First-principles data

compound & system & functional & total spin population on the Al atoms [electrons] & total spin population on the Be atoms [electrons] & total spin population on the N atoms [electrons] & total spin population on the Zr atoms [electrons] \\
\hline
wurtzite AlN & complex of Zr at the Al position and Be at the Al position, charge state +1, total spin 1/2, approximate point group C1 & DD-PBE0 on HSE06 geometries & 0.01 & 0.01 & 0.99 & 0.00 \\